Sb on Hf's site in HfSiO4 in I41/amd (net spin 0 μB at charge +1 and 1 μB at charge 0) was studied in r2SCAN (remark: one charge is never the lowest (negative U); from an extrapolated curve; such barriers missed their lab check, and real ones can be far lower), where its E_b,n (classical, CC diagram, q = +1 before capture) equals 0.91 eV.

Within HISS, the S_O–V_Ga center in monoclinic gallium sesquioxide (mean bond lengths 1.84 Å to the 4 O neighbours of the Ga site and 1.87 Å to the 3 Ga neighbours of the O site, net magnetization 0 μB at charge +1 and 1 μB at charge 0) (remark: one charge is never the lowest (negative U); the same atoms are lower as another defect; a lower electronic state was found; it has rearranged away from the named sites; from an extrapolated curve; such barriers missed their lab check, and real ones can be far lower) is found to have an E_b,n (classical, CC diagram, q = +1 before capture) of 0.59 eV and a Marcus activation energy for electron capture by the defect in charge state +1 of 0.38 eV.

B_Mg in periclase (magnesium monoxide) (net spin moment: 0 μB for charge +1, 1 μB for charge 0) was studied in HISS (remark: from an extrapolated curve; such barriers missed their lab check, and real ones can be far lower), where its E_b,n (classical, CC diagram, q = +1 before capture) equals 0.05 eV, its Marcus activation energy for electron capture by the defect in charge state +1 equals 0.05 eV and its Marcus hole-capture barrier, q = 0 equals 2.16 eV.

Within HSE06, Sr_Hf in ordered Hf0.5Zr0.5O2 in No. 7 (net spin moment: 0 μB for charge 0, 1 μB for charge -1) (remark: a lower electronic state was found; one charge is never the lowest (negative U); the host also self-traps holes; such barriers missed their lab check, and real ones can be far lower) is found to have a classical barrier to hole trapping by the defect in charge state -1, from configuration-coordinate curves of 0.27 eV.

Within HSE06, Ag_Si in low quartz (silicon(IV) oxide) (net spin moment: 0 μB for charge -1, 1 μB for charge -2) (remark: a lower electronic state was found; one vibration describes it poorly; such barriers missed their lab check, and real ones can be far lower) is found to have an E_b,n (classical, CC diagram, q = -1 before capture) of 1.74 eV, a Marcus activation energy for electron capture by the defect in charge state -1 of 0.66 eV and a Marcus hole-capture barrier, q = -2 of 1.89 eV.

Within HISS, the O_C–V_C center in 4H-carborundum in No. 186 (first defect on the hexagonal (h) and second on the cubic (k) C site, net magnetic moment 1 μB when the charge is +1 and 0 μB when it is 0) (remark: such barriers missed their lab check, and real ones can be far lower) is found to have an E_b,n (classical, CC diagram, q = +1 before capture) of 0.55 eV, a Marcus activation energy for electron capture by the defect in charge state +1 of 0.50 eV and a Marcus hole-capture barrier, q = 0 of 0.90 eV.

V_O in wurtzite beryllium monoxide in No. 186 (net spin moment: 1 μB for charge +1, 0 μB for charge 0) was studied in HSE06 (remark: such barriers missed their lab check, and real ones can be far lower), where its E_b,n (classical, CC diagram, q = +1 before capture) equals 2.09 eV, its Marcus activation energy for electron capture by the defect in charge state +1 equals 1.75 eV, its classical barrier to hole trapping by the defect in charge state 0, from configuration-coordinate curves equals 0.68 eV and its Marcus hole-capture barrier, q = 0 equals 0.66 eV.

Within r2SCAN, Si on Hf's site next to W on Hf's site in monoclinic HfO2 in P21/c (net spin 0 μB at charge +2 and 1 μB at charge +1) (remark: the host also self-traps holes; such barriers missed their lab check, and real ones can be far lower) is found to have a classical barrier to hole trapping by the defect in charge state +1, from configuration-coordinate curves of 0.97 eV and a Marcus hole-capture barrier, q = +1 of 0.88 eV.

A vacancy of Si next to interstitial F in zinc-blende SiGe in F-43m (an ordered alloy, net spin 1 μB at charge 0 and 2 μB at charge -1) was studied in r2SCAN (remark: the same atoms are lower as another defect; the spin is unsure; from an extrapolated curve; such barriers missed their lab check, and real ones can be far lower), where its classical barrier to hole trapping by the defect in charge state -1, from configuration-coordinate curves equals 0.38 eV.

Fe_La in hexagonal lanthanum sesquioxide in No. 164 (net spin moment: 4 μB for charge -1, 3 μB for charge -2) was studied in DD-r2SCAN (remark: it has rearranged away from the named sites; a real capture probably passes through an excited state; one vibration describes it poorly; from an extrapolated curve; such barriers missed their lab check, and real ones can be far lower), where its E_b,n (classical, CC diagram, q = -1 before capture) equals 0.13 eV and its Marcus activation energy for electron capture by the defect in charge state -1 equals 0.07 eV.

The Fe_Ga–V_N center in wurtzite gallium mononitride in No. 186 (net spin moment: 4 μB for charge 0, 3 μB for charge -1) was studied in r2SCAN (remark: from an extrapolated curve; such barriers missed their lab check, and real ones can be far lower), where its classical barrier to hole trapping by the defect in charge state -1, from configuration-coordinate curves equals 0.46 eV.

Within HISS, Ga on Si's site next to Sn on Si's site in diamond cubic Si in Fd-3m (net spin 1 μB at charge 0 and 0 μB at charge -1) (remark: the pair isn't bound at some charges; from an extrapolated curve; such barriers missed their lab check, and real ones can be far lower) is found to have an E_b,n (classical, CC diagram, q = 0 before capture) of 0.95 eV and a classical barrier to hole trapping by the defect in charge state -1, from configuration-coordinate curves of 0.07 eV.

Within DD-r2SCAN, a substitutional vanadium impurity at the Y site in cubic yttrium sesquioxide (Y site with O coordination number 6 and average bond distance 2.28 Å, supercell moment 1 μB for charge +1, 2 μB for charge 0) (remark: a real capture probably passes through an excited state; the carrier changes its orbital on the way; the host also self-traps holes; from an extrapolated curve; such barriers missed their lab check, and real ones can be far lower) is found to have a classical barrier to hole trapping by the defect in charge state 0, from configuration-coordinate curves of 0.53 eV.

Within DD-r2SCAN, Ag_Ti in tetragonal strontium titanium trioxide in No. 140 (net spin moment: 1 μB for charge -2, 0 μB for charge -3) (remark: depends on the cell's size; may include a distortion of the host itself; from an extrapolated curve; such barriers missed their lab check, and real ones can be far lower) is found to have a classical barrier to hole trapping by the defect in charge state -3, from configuration-coordinate curves of 0.54 eV.

Within HISS, Ir_Ti in rutile titanium(IV) oxide (net spin moment: 0 μB for charge -1, 1 μB for charge -2) (remark: depends on the cell's size; from an extrapolated curve; such barriers missed their lab check, and real ones can be far lower) is found to have an E_b,n (classical, CC diagram, q = -1 before capture) of 0.02 eV and a Marcus activation energy for electron capture by the defect in charge state -1 of 0.02 eV.

Within r2SCAN, W on In's site next to interstitial O in InGaZnO4 in P2/m (with its cations ordered, on the In site with 6 O neighbours at a mean 2.19 Å, net spin 0 μB at charge +3 and 1 μB at charge +2, in a metastable form at charge +3) (remark: one charge is never the lowest (negative U); the carrier changes its orbital on the way; such barriers missed their lab check, and real ones can be far lower) is found to have a classical barrier to hole trapping by the defect in charge state +2, from configuration-coordinate curves of 0.46 eV.

La on Zr's site in ZrSiO4 in I41/amd (net spin 1 μB at charge 0 and 0 μB at charge -1) was studied in HSE06 (remark: the carrier changes its orbital on the way; depends on the cell's size; from an extrapolated curve; such barriers missed their lab check, and real ones can be far lower), where its classical barrier to hole trapping by the defect in charge state -1, from configuration-coordinate curves equals 0.11 eV.

The Ga_Al–V_O center in alpha-aluminum(III) oxide (net spin moment: 1 μB for charge +1, 0 μB for charge 0) was studied in r2SCAN (remark: one charge is never the lowest (negative U); such barriers missed their lab check, and real ones can be far lower), where its E_b,n (classical, CC diagram, q = +1 before capture) equals 2.04 eV, its Marcus activation energy for electron capture by the defect in charge state +1 equals 1.27 eV, its classical barrier to hole trapping by the defect in charge state 0, from configuration-coordinate curves equals 0.11 eV and its Marcus hole-capture barrier, q = 0 equals 0.07 eV.

Within HISS, Pd_Zr in baddeleyite (zirconium(IV) oxide) (net spin moment: 0 μB for charge -2, 1 μB for charge -3) (remark: such barriers missed their lab check, and real ones can be far lower) is found to have an E_b,n (classical, CC diagram, q = -2 before capture) of 0.00 eV and a Marcus activation energy for electron capture by the defect in charge state -2 of 0.00 eV.

Within r2SCAN, V_Ge in tetragonal germanium(IV) oxide (net spin moment: 2 μB for charge 0, 1 μB for charge -1) (remark: the same atoms are lower as another defect; the spin is unsure; such barriers missed their lab check, and real ones can be far lower) is found to have an E_b,n (classical, CC diagram, q = 0 before capture) of 0.10 eV, a Marcus activation energy for electron capture by the defect in charge state 0 of 0.16 eV and a Marcus hole-capture barrier, q = -1 of 0.00 eV.

H_i in c-boron nitride (total magnetic moment 1 μB for q = 0 and 0 μB for q = -1, metastable configuration at q = -1) was studied in DD-r2SCAN (remark: such barriers missed their lab check, and real ones can be far lower), where its E_b,n (classical, CC diagram, q = 0 before capture) equals 0.00 eV and its Marcus activation energy for electron capture by the defect in charge state 0 equals 0.00 eV.

The C_Si–V_N center in β-trisilicon tetranitride (N site, CN = 3 (Si), d_avg = 1.74 Å, M = 1 μB (q = -2), 0 μB (q = -3), metastable at q = -3) was studied in DD-r2SCAN (remark: the same atoms are lower as another defect; such barriers missed their lab check, and real ones can be far lower), where its E_b,n (classical, CC diagram, q = -2 before capture) equals 0.01 eV and its Marcus activation energy for electron capture by the defect in charge state -2 equals 0.02 eV.

Within HSE06, Co on Sn's site in rutile SnO2 in P42/mnm (net spin 3 μB at charge 0 and 4 μB at charge -1, in a metastable form at charge 0) (remark: a lower electronic state was found; from an extrapolated curve; such barriers missed their lab check, and real ones can be far lower) is found to have a classical barrier to hole trapping by the defect in charge state -1, from configuration-coordinate curves of 0.00 eV.

Within HISS, Pb on Zn's site in wurtzite ZnO in P63mc (net spin 0 μB at charge +2 and 1 μB at charge +1) (remark: from an extrapolated curve; such barriers missed their lab check, and real ones can be far lower) is found to have an E_b,n (classical, CC diagram, q = +2 before capture) of 0.21 eV.